Compound & Case & Theory & Remark & Result \\
\hline
non-crystalline HfO$_2$ with 6.7 surface OH groups per square nanometer & reaction Hf(NEtMe)4 → HfC12H32N4(H)* (in which the surface's O-H bond parts, with what it took from the surface in brackets; Hf(NEtMe)4 = tetrakis(ethylmethylamido)hafnium), slab cell with a surface area of 1.19 nm² & ωB97M-V//r2SCAN+rVV10 & r2SCAN+rVV10 missed its lab check on barriers; one patch of a glass that a learned potential made & transition-state energy (relative to the separated reactants) -1.65 eV \\
methyl-terminated amorphous SiO$_2$ with residual OH (2.8 Si-CH$_3$ and 1.4 OH per nm²), a model of SiOCH & reaction O-H* + Ru(tmm)(CO)3 → O-Ru(CO)3(tmm·H)* (Ru(tmm)(CO)3 = tricarbonyl(trimethylenemethane)ruthenium) at a full inhibitor layer of (tert-butyl)(dimethylamino)dimethylsilane (bound by SiMe2(tBu)(NMe2) + H* → SiC6H15* + C2H7N; 0.7 per nm²), slab cell with a surface area of 1.45 nm² & optB88-vdW//r2SCAN+rVV10 & not checked against measurements; one patch of a glass that a learned potential made; the slab may have a lower form & transition-state energy (relative to the separated reactants) 0.98 eV; activation barrier (from the adsorbed state) 1.75 eV; shift of the transition-state energy by the inhibitor (inhibited less uninhibited surface, each at its best site) 0.76 eV; reaction energy (from the separated reactants to the adsorbed products) 0.06 eV \\
bare TiN(100) & reaction MoCl5 → MoCl4* + Cl* at a full inhibitor layer of phenylphosphonic acid (bound by PhPO3H2 → PC6H6O3* + ½ H2; 4.5 per nm²), less one molecule per cell,, 1.78 nm² cell & optB88-vdW//r2SCAN+rVV10 & not checked against measurements; from a constrained structure, not a true saddle; the top may be a constrained point on the way into the layer & transition-state energy (relative to the separated reactants) -1.28 eV; shift of the transition-state energy by the inhibitor (inhibited less uninhibited surface, each at its best site) 3.78 eV \\
bare ruthenium(0001) & reaction Ru(EtCp)2 → C14H17Ru* + H* (by C-H scission; Ru(EtCp)2 = bis(ethylcyclopentadienyl)ruthenium) at a full inhibitor layer of (diethylamino)trimethylsilane (bound by SiMe3(NEt2) → SiC7H18N* + ½ H2; 1.9 per nm²), less one molecule per cell,, slab cell with a surface area of 1.57 nm² & rev-vdW-DF2//r2SCAN+rVV10 & not checked against measurements; an unconfirmed saddle; the inhibitors move aside, over an unknown barrier & transition-state energy (relative to the separated reactants) -1.29 eV; activation barrier (from the adsorbed state) 0.82 eV; shift of the transition-state energy by the inhibitor (inhibited less uninhibited surface, each at its best site) 0.54 eV \\
bare Cu(111) & reaction [C6H6N]* + AlCl3 → Cl* + [C6H6N]AlCl2 at a full inhibitor layer of aniline (bound by aniline → C6H6N* + ½ H2; 5.4 per nm²), 1.48 nm² cell & optB88-vdW//r2SCAN+rVV10 & not checked against measurements; a lower path may exist; a surface atom is drawn up, over an unknown barrier; an inhibitor lifts off the surface, over an unknown barrier; from a constrained structure, not a true saddle; includes a rearrangement of the surface & transition-state energy (relative to the separated reactants) 1.62 eV; activation barrier (from the adsorbed state) 2.40 eV \\
bare W(110) & reaction HfCl4 → HfCl3* + Cl* at a full inhibitor layer of butylsilane (bound by SiH3(nBu) → SiC4H11* + ½ H2; 4.7 per nm²), less one molecule per cell,, 1.48 nm² cell & rev-vdW-DF2//r2SCAN+rVV10 & not checked against measurements; from a constrained structure, not a true saddle; the reference layer relaxed to a lower form; the top may be a constrained point on the way into the layer & transition-state energy (relative to the separated reactants) 0.10 eV; shift of the transition-state energy by the inhibitor (inhibited less uninhibited surface, each at its best site) 2.72 eV \\